[RPBE at r2SCAN's lattice] cubic yttrium(III) oxide, H-Zr pair (H_{i}–Zr_{Y}), charge -1, C1 symmetry, local vibrational mode: the 3rd highest of 3: harmonic wavenumber = 940 cm-1
[DD-r2SCAN] alpha-gallium(III) nitride, vacancy-Sc pair (VGa–ScGa), ground-state structure at each charge state q (remark: the spin is unsure; not checked against measurements): transition level above valence band (0/-1) = 1.60 eV, pressure coefficient of the transition level's height above the valence band (0/-1) = -5 meV/GPa, pressure coefficient of the transition level's depth below the conduction band (0/-1) = 43 meV/GPa
[r2SCAN+rVV10] (La, Sc) co-doped Ruddlesden-Popper Sr4Ti3O10 (2 La on Sr sites and 2 Sc on Ti sites per 2 formula units), energetically preferred among sampled configurations, mechanically free, P1 structure (remark: not checked against measurements; the Ruddlesden-Popper cell can't hold tilts that may lower it): share of O in the valence band edge = 0.96, share of Ti in the conduction band edge = 0.94
[r2SCAN+rVV10] (10-10) face of β-Si3N4, initially adsorbate-free, following HBr uptake of 4.5 molecules/nm², surface area of 1.32 nm² per cell (remark: a rebuilt layer, which a real surface needn't reach): number of broken back bonds in the cell = 3
[r2SCAN+rVV10] otherwise H-terminated Si(001)-2×1, band of the Si-Ge stretch of GeH3 bonded to Si (mixed with the motion of the slab's own bonds; one mode per cell) at the reacting site after the step Ge2H6(g) → GeH3* + GeH3* (at the two atoms of one dimer (bare Si and bare Sn)), in-plane cell area of 2.4 nm² (remark: not checked against measurements; the product may have lower forms; less sure, as it couples to atoms that were held): infrared intensity (per cell, field normal to the surface) = 0.1 km/mol
[HSE06 hybrid DFT] interstitial hydrogen near the interface between Al2O3 and Ge(001), 0.9 Å into the amorphous Al2O3 from interface 1, the upper (001) face of Ge against Al2O3, bonded to 1 O at charge +1, bonded to 1 O at charge -1 (remark: one site in one model; the H stays a proton, with its electrons on the stack's own atoms; this method missed its lab check): isotropic Ge-73 hyperfine coupling of the atom with the most spin (charge state 0) = -325.7 MHz
[r2SCAN meta-GGA] cubic SrTiO3 (Pm-3m) containing 1.0×10²¹ cm⁻³ substitutional Ce on Ti sites (6.25% site fraction), regularly spaced neutral dopants, constrained to the pristine r2SCAN cell, no SO coupling (remark: not checked against measurements; forms that distort the whole host were lower): mean energy of the Ce f level in the conduction band (above the valence band edge) = 3.44 eV, bottom of the Ce f level in the conduction band (above the valence band edge) = 2.97 eV, top of the Ce f level in the conduction band (above the valence band edge) = 4.23 eV, filling of the Ce f level in the conduction band = 0.0 %, share on Ce of the Ce f level in the conduction band = 59 %
[HSE06-D3(BJ)//r2SCAN+rVV10] fluorinated monoclinic ZrO2(-111), with 18.0 F per nm², ligand transfer F* + TiCl4 → Cl* + TiFCl3, which hands Cl to a top Zr atom (originally bonded to 5 F and 3 O; already with 1 Cl in place of as many F), 1.33 nm² cell (remark: not checked against measurements; the ligand ends on another atom; the starting surface has a lower form; the surface is metastable, as it has a lower form): reaction energy (from the most strongly bound state found to the separated products) = 1.30 eV
[r2SCAN+rVV10] (0001)-oriented wurtzite AlN between short-circuited oxygen-terminated IrO2(101) electrodes, 8 cation planes thick, rutile IrO2 strained to fit the film, single domain, polarized from bottom to top, with one N vacancy in the outermost layer at the top interface, one per 50 Å², neutral cell, planes counted from the interface that the polarization points away from (remark: not checked against measurements; an electrode reconstructed): density of states at the Fermi level in cation plane 7 = 0.0064 per eV per cation, density of states at the Fermi level in cation plane 8 = 0.017 per eV per cation
[r2SCAN meta-GGA] fcc Cu Σ11 (332)[1-10] symmetric tilt GB with Zn at the boundary, on Cu sites, solute coverage 3.34 atoms/nm²: shortest Zn-Zn distance = 2.53 Å, shortest Zn-Cu distance = 2.54 Å, Bader charge of the Zn solute = 0.21 e, expansion normal to the boundary, relative to the clean one = 0.05 Å
[r2SCAN meta-GGA] amorphous indium-gallium oxide (1:2 In:Ga), Ga atom (bonded to 4 O; 3.85 Å from the defect) at an O vacancy holding one H (charge +1; as H on metal; the missing O was bonded to 3 In and 1 Ga; nearest metals Ga at 1.9 Å, In at 2.1 Å, In at 2.3 Å, In at 2.7 Å and In at 3.6 Å) (remark: not checked against measurements; a learned potential made the glass; without the cell's charged background, about 0.2 eV higher per unit of positive charge; with the core hole its sign may differ): initial-state Ga 1s binding-energy shift (relative to its element's mean in the defect-free film) = 0.02 eV, initial-state Ga 1s binding-energy shift (relative to the same atom without the defect) = 0.11 eV
[RPBE on rescaled r2SCAN geometries] titanium mononitride (TiN) (space group Fm-3m), (100) cleavage through a layer of substitutional Hf on Ti sites, Hf sheet, 2.79 per nm² or 1 per 4 primitive cells of the plane, charge-balanced cell, separation between atomic planes 2.12 Å apart, outermost atoms Ti and N on either side (remark: not checked against measurements): change in the rigid work of separation per Hf atom (from the pure crystal's) = -0.40 eV, peak traction (in rigid separation, estimated at r2SCAN's peak opening) = 25.1 GPa, relative change in the peak traction (from the pure crystal's, estimated at r2SCAN's peak opening) = -6.6 %
[DFT (PBEsol)] α-cristobalite SiO2(101) with 4.9 single silanols per nm², band of the C-C stretch of CH3 bonded to C (mixed with the skeletal bend at C bonded to three C and Hf; one mode per cell) at the reacting site after the step O-H* + Hf(MeCp)2Me(OMe) → O-Hf(MeCp)2(OMe)* + CH4, 1.6 nm² cell (remark: such values missed their lab check in r2SCAN+rVV10; another conformer than in r2SCAN+rVV10; the product may have lower forms): harmonic wavenumber = 630 cm-1
[HSE06 hybrid DFT] 4H-silicon carbide, C-C pair (C_{i}–C_{Si}), 4H polytype, charge -1, spin 1/2, on the quasi-cubic site of Si, about Cs symmetry, nucleus: Si with 4 C at 1.88 Å, 2.72 Å from the atom with the most spin, mean of 2 alike (remark: the isotropic part lacks core polarization): principal ²⁹Si hyperfine value (smallest in size) = -60.9 MHz, principal ²⁹Si hyperfine value (middle in size) = -61.3 MHz, principal ²⁹Si hyperfine value (largest in size) = -71.9 MHz
[HSE06 on r2SCAN+rVV10 geometries] Janus monolayer of SnS-type PbGeSe2 with the GeSe half above and the PbSe half below, optimized from a polar starting geometry (remark: not checked against measurements; another form is lower than the polar one): in-plane 2D polarization = 300 pC/m, electrostatic potential step (vacuum above minus below) = -1.112 V, effective charge of a metal atom over its polar displacement = 4.5 e
[HSE06 on r2SCAN geometries] amorphous In-Ga-Zn oxide (In:Ga:Zn = 4:1:1), Ga atom (bonded to 4 O; 2.94 Å from the defect) at interstitial H (charge -1; as H on metal; nearest metals Zn at 1.6 Å, In at 2.4 Å, Ga at 2.9 Å, In at 3.0 Å and In at 3.0 Å) (remark: such values missed their lab check; a learned potential made the glass; usually not the lowest form at this charge): quadrupole coupling C_Q of ⁷¹Ga = 33.5 MHz
[r2SCAN meta-GGA] β-gallia (space group C2/m), vacancy-S pair (VO–SO), 3-fold Ga-coordinated O site (mean distance 1.91 Å) and 4-fold Ga-coordinated O site (mean distance 2.01 Å), total magnetic moment 0 μB for q = +2 and 1 μB for q = +1, metastable configuration for q = +1 (remark: one charge is never the lowest (negative U); one charge would lose its carrier to a band; from an extrapolated curve; such barriers missed their lab check, and real ones can be far lower): classical capture barrier from the configuration-coordinate curves (electron capture at charge +2) = 0.17 eV, Marcus capture barrier (electron capture at charge +2) = 0.19 eV
[ωB97X-D3(BJ)] the reactant complex of the gas-phase reaction Ru(C2H5)Cp(CO)2 + Si(OH)(OSiH3)3 → Ru(C2H5)(OH)(CO)2 + Si(OSiH3)3(cyclo[CHCHCHCHCH]), singlet; second reactant: a molecular model of a lone silanol; surface modeled: silica: entropy at 298 K and 1 bar relative to the separated reactants = -206.1 J/(mol K), total Hirshfeld charge on the first reactant's atoms = 0.13 e
[r2SCAN meta-GGA] monoclinic (P21/c) Hf0.5Zr0.5O2 with La on 9.38% of the cation sites and V on 9.38% of the cation sites, stress-free, one quasi-random Hf13Zr13La3V3O64 cell: mean static permittivity (at fixed strain) = 24.4, lowest principal static permittivity (at fixed strain) = 19.1, middle principal static permittivity (at fixed strain) = 25.6, highest principal static permittivity (at fixed strain) = 28.4
[binary-encounter-Bethe (BEB) theory on G0W0 levels//ωB97X-D3(BJ)] gaseous TaCl2Br, name: bromodichlorotantalum (remark: not checked against measurements; a ground state's spin is unsure): peak total electron-impact ionization cross section = 16.2 Å², electron energy at the peak of the ionization cross section = 64 eV
[HSE06 hybrid DFT] tetragonal (P42/nmc) Hf0.5Zr0.5O2 with Pr on 12.5% of the cation sites and compensating vacancies on 3.12% of the O sites, stress-free, one quasi-random Hf14Zr14Pr4O62 cell (remark: not checked against measurements): mean optical permittivity = 4.51
[DD-r2SCAN] zinc-blende GaP (space group F-43m), interstitial H, net spin 0 μB at charge +1 and 1 μB at charge 0, in a metastable form at charge +1 (remark: one charge is never the lowest (negative U)): mass-weighted displacement ΔQ between the charge states (+1/0) = 3.44 amu^½ Å, largest displacement of an atom between the charge states (+1/0) = 0.38 Å
[optB88-vdW//rev-vdW-DF2] the reaction CH2* → CH* + H* on Si/Ti-terminated Ti5Si3(0001) (remark: the same calculation in rev-vdW-DF2 missed its lab check; the program warned about an electronic state): activation barrier from the adsorbed reactant = 0.53 eV
[transition-state theory on RPBE//r2SCAN+rVV10] hydroxylated α-Al2O3(0001), with 15.3 bridging OH per nm², reaction O-H* + O-TaCl4* → (O)2TaCl3* + HCl (later ligand exchange; following O-H* + TaCl5 → O-TaCl4* + HCl; the grafted Ta is bonded to one O and two OH of the surface), 1.37 nm² cell (remark: r2SCAN+rVV10 missed its lab check on barriers; a higher saddle may lie on the way): log10 of the rate constant of crossing the barrier in s⁻¹ (100 °C) = 8.4, log10 of the rate constant of crossing the barrier in s⁻¹ (200 °C) = 9.3, log10 of the rate constant of crossing the barrier in s⁻¹ (300 °C) = 10.0, log10 of the rate constant of crossing the barrier in s⁻¹ (400 °C) = 10.4
[HSE06 hybrid DFT] regular Al-O bond near the interface of Al2O3-covered Si(001), 1.8 Å into the amorphous Al2O3 from interface 1, the upper (001) face of Si against Al2O3, total charge 0, reaction: Al-O + H2O → Al-OH + H-O (remark: one path at one site in one model; an end point may not be fully relaxed; not checked against measurements): energy of the final state relative to the neutral site alone and H2O in the gas = -0.28 eV
[r2SCAN+rVV10] bare θ-TaN(0001), ending in Ta, F atom (in C5HF6O2; bonded to C; one of 6 alike) of reacted hexafluoroacetylacetone (enol) (split into C5HF6O2 (on Ta) and H (on Ta)), 1.12 nm⁻² coverage (remark: the surface is metastable, as it has a lower form; other products may be lower): bond length F-C = 1.35 Å, height above the adsorbate-free surface's top heavy atom = 3.2 Å
[binary-encounter-Bethe (BEB) theory on G0W0 levels//ωB97X-D3(BJ)] gaseous GaMe(SH), name: methyl(sulfanyl)gallium (remark: not checked against measurements): total electron-impact ionization cross section at 50 eV = 10.9 Å², total electron-impact ionization cross section at 70 eV = 11.1 Å², total electron-impact ionization cross section at 100 eV = 10.5 Å², total electron-impact ionization cross section at 200 eV = 8.22 Å², total electron-impact ionization cross section at 500 eV = 4.91 Å², total electron-impact ionization cross section at 1000 eV = 3.05 Å²
[PBEsol on r2SCAN geometries] titanium disilicide (TiSi2) (space group Cmcm), vacancy-assisted Al migration, replacing silicon, paired with a silicon vacancy, axes a < c < b, rich limits from the pure elements or spontaneous vacancy formation, competing compounds not considered (remark: the same calculation in r2SCAN missed its lab check; diffusion in real samples may be far faster): activation energy of diffusion with equilibrium vacancies (Ti-rich) = 0.82 eV, activation energy of diffusion with equilibrium vacancies (Si-rich) = 1.83 eV
[r2SCAN meta-GGA] C (space group Fd-3m), Mg on C's site next to S on C's site, charge 0 (remark: such values missed their lab check; one k-point can split like atoms by about 0.3 eV): initial-state C 1s binding-energy shift from the perfect crystal (mean over 3 atoms 1.9 Å from the defect's centre) = -2.66 eV, initial-state C 1s binding-energy shift from the perfect crystal (mean over 3 atoms 2.4 Å from the defect's centre) = 0.51 eV, initial-state C 1s binding-energy shift from the perfect crystal (mean over 3 atoms 2.8 Å from the defect's centre) = 0.27 eV, initial-state C 1s binding-energy shift from the perfect crystal (mean over 2 atoms 2.9 Å from the defect's centre) = 0.17 eV, initial-state C 1s binding-energy shift from the perfect crystal (mean over 3 atoms 3.2 Å from the defect's centre) = 0.39 eV
[HSE06 on r2SCAN geometries] amorphous indium-gallium oxide (1:1 In:Ga), O atom (bonded to 2 In and 1 Ga; 2.29 Å from the defect) at an O vacancy holding two H (charge 0; as two H on metals; the missing O was bonded to 3 In and 1 Ga; nearest metals In at 1.9 Å, In at 2.1 Å, Ga at 2.4 Å, In at 2.5 Å and In at 3.9 Å) (remark: such values missed their lab check; a learned potential made the glass): quadrupole coupling C_Q of ¹⁷O = 6.40 MHz
[rev-vdW-DF2] CH3O on F/Mo(321) at an F precoverage of 10.8 atoms/nm², in-plane cell area 1.11 nm² (remark: this method missed its lab check on clean surfaces): formation energy (against CH4(g), H2O(g) and H2(g)) = -0.07 eV, change in adsorption energy from the clean surface (positive if weaker) = 0.76 eV
[rev-vdW-DF2] reaction Rh(CH2CHCHCH2)(Cp)* → Rh(Cp)* + CH2CHCHCH2* on Rh(111) precovered with 10.2 O per nm², in-plane cell area 1.57 nm² (remark: this method missed its lab check on clean surfaces' barriers; DFT didn't follow the whole path; the clean surface's value is doubtful; it binds differently on the clean surface): energy of the transition state less that on the clean surface, both relative to the gas = 1.73 eV